The band of the bend of OH bonded to Si (mixed with the Si-O stretch of OH bonded to Si; the higher in wavenumber of 2 such; one mode per cell) at the reacting site before the step O-HfCl3* + tBuOH → O-HfCl2(OtBu)* + HCl (earlier: HfCl4 binds at O-H and loses Cl as HCl) on alpha-cristobalite SiO₂ (101) surface carrying 4.9 × 10¹⁴ single silanols/cm² (cell area 1.6 nm²) was studied in r2SCAN+rVV10 (remark: such values missed their lab check in r2SCAN+rVV10), where its harmonic frequency equals 911 cm-1.